ordered In0.5Ga0.5Ni in P4/mmm by GGA-PBEsol → ρ(300 K) 10.3 μΩ cm
Cd2Pt in Cmcm, with the lattice vectors of PtAg2 by GGA-PBEsol → ρ(300 K) 4.6 μΩ cm
Zr3CN2 in Cm, with the lattice vectors of Nb3CN2 by GGA-PBEsol → ρ(300 K) 40.0 μΩ cm
CoPtSi4 in R-3m by r²SCAN → ρ(300 K) 11.8 μΩ cm
Pt2Ti2Sr in I4/mmm by r²SCAN → ρ(300 K) 23.9 μΩ cm
Mo2CaBaN2 in P-4m2 by GGA-PBEsol → ρ(300 K) 23.1 μΩ cm
TaHfCS in P-6m2 by GGA-PBEsol → ρ(300 K) 25.3 μΩ cm
Ag2ScSb in P4/mmm by GGA-PBEsol → ρ(300 K) 20.6 μΩ cm
Ti3Sn in Pm-3n by GGA-PBEsol (remark: doubtful) → ρ(300 K) 143.3 μΩ cm
AgCu2InS4 in I-42m by r²SCAN → ρ(300 K) 39.0 μΩ cm
AlGa2Hf in I4/mmm by GGA-PBEsol → ρ(300 K) 12.2 μΩ cm
AuNi2MgN in P4/mmm by GGA-PBEsol → ρ(300 K) 31.5 μΩ cm
Mo2Si in I4/mmm by r²SCAN → ρ(300 K) 38.6 μΩ cm
InTi2N MAX phase by GGA-PBEsol → ρ(300 K) 31.9 μΩ cm
ZrCuAl5 in P4/mmm by r²SCAN → ρ(300 K) 32.7 μΩ cm
MoW2VSi8 in P4/mmm by r²SCAN → ρ(300 K) 26.1 μΩ cm
TaW2Ge6 in C222 by GGA-PBEsol → ρ(300 K) 60.8 μΩ cm
Zr5TiN6 in P4/mmm by GGA-PBEsol → ρ(300 K) 19.2 μΩ cm
Mo2Nb in P4/mmm by GGA-PBEsol → ρ(300 K) 4.6 μΩ cm
RhPt2Zn3 in P4/mmm by r²SCAN → ρ(300 K) 4.6 μΩ cm
AlPd7 in Fm-3m by GGA-PBEsol → ρ(300 K) 14.5 μΩ cm
Ru2YSrGe2 in P4mm by GGA-PBEsol → ρ(300 K) 85.7 μΩ cm
ordered Si0.5Sn0.5 in I213 by GGA-PBEsol → ρ(300 K) 98.1 μΩ cm
NiNbGe in P63mc by GGA-PBEsol → ρ(300 K) 56.4 μΩ cm